Computed values

ScBiRu2O6 (R3), neutral Ru vacancy (site 1 of 2), 30-atom cell, from the pure elements by BEEF-vdW (remark: doubtful: it includes the strain energy of another functional's geometry) → defect formation enthalpy ΔHf -1.36 eV
Zn2Ti3N (P4132, no. 213), neutral zinc vacancy defect, supercell size: 24 atoms, reference: pure elements by PET-OMat-S (machine-learned potential) → defect formation enthalpy ΔHf 2.13 eV
Cu4IrHf (F-43m, no. 216), neutral copper vacancy defect, supercell size: 24 atoms, reference: pure elements by r2SCAN → defect formation enthalpy ΔHf 1.04 eV
Zn5CdS4Te2 (P3m1, no. 156), neutral tellurium on the zinc site (site 4 of 5), supercell size: 36 atoms, reference: pure elements by HSE06 (remark: doubtful: it includes the strain energy of another functional's geometry) → defect formation enthalpy ΔHf 3.39 eV
ordered Ta0.4375Nb0.5625 (Pm-3m, no. 221), neutral tantalum vacancy defect (site 3 of 3), Nb-rich limit, 32-atom supercell by PBEsol → defect formation enthalpy ΔHf 2.53 eV
BaTeSe2 (C2/c, no. 15), neutral selenium vacancy defect, supercell size: 32 atoms, reference: pure elements by rev-vdW-DF2 → defect formation enthalpy ΔHf 0.89 eV
InPd3Nb12 (Pmmm, no. 47), neutral niobium vacancy defect (site 5 of 5), supercell size: 32 atoms, reference: pure elements by r2SCAN → defect formation enthalpy ΔHf 2.32 eV
Zn2Cd4S3Te3 (P1, no. 1), neutral sulfur vacancy defect (next to 3 Cd and 1 Zn), supercell size: 24 atoms, reference: pure elements by r2SCAN+rVV10 → defect formation enthalpy ΔHf 3.42 eV
Cs4Sb2O5 (Cm, no. 8), neutral oxygen vacancy defect (3-fold site), supercell size: 44 atoms, reference: pure elements by TM (remark: doubtful: it includes the strain energy of another functional's geometry) → defect formation enthalpy ΔHf 3.43 eV
AgLaBaS3 (C2/m, no. 12), neutral silver vacancy defect, supercell size: 36 atoms, reference: pure elements by r2SCAN → defect formation enthalpy ΔHf 1.00 eV
GaCu2Ni3 (Cmmm, no. 65), neutral nickel vacancy defect (next to 6 Cu, 2 Ga and 4 Ni), supercell size: 36 atoms, reference: pure elements by r2SCAN → defect formation enthalpy ΔHf 1.19 eV
Be2BaN2 (I4/mcm, no. 140), neutral interstitial nitrogen, supercell size: 30 atoms, reference: pure elements by HSE06 (remark: doubtful: it includes the strain energy of another functional's geometry) → defect formation enthalpy ΔHf 1.84 eV
W4Ti2CN5 (P3m1, no. 156), neutral titanium vacancy defect (next to 6 N), supercell size: 48 atoms, reference: pure elements by PET-OMAD-S (machine-learned potential) → defect formation enthalpy ΔHf 2.86 eV
W3Nb (Fm-3m, no. 225), neutral niobium on the tungsten site (next to 4 Nb and 4 W), W-rich limit, 32-atom supercell by AM05 (remark: doubtful: it includes the strain energy of another functional's geometry) → defect formation enthalpy ΔHf 0.20 eV
In2AgSr (Cmcm, no. 63), neutral indium on the silver site, supercell size: 32 atoms, reference: pure elements by PBEsol → defect formation enthalpy ΔHf 0.11 eV
ordered TiVGe0.5Si0.5 (P4mm, no. 99), neutral germanium on the titanium site (next to 4 Ge and 1 Si), supercell size: 24 atoms, reference: pure elements by r2SCAN → defect formation enthalpy ΔHf 3.79 eV